Calculated properties

With r2SCAN, we obtain for hexagonal Ca3HfO5 [P6_3/mmc, hexagonal] a formation energy of -3.2 eV/atom.
With r2SCAN, we obtain for monoclinic In2C [P2, monoclinic] a magnetic moment per atom of 0.0 μB per atom.